{"compound": "Sc4Mg3Ag", "space_group": "P4/mmm", "method": "r2SCAN meta-GGA", "formation energy [eV/atom]": -0.09}
{"compound": "Er(IO3)3·2H2O", "space_group": "P-1", "method": "r²SCAN+rVV10", "formation energy [eV/atom]": -1.12}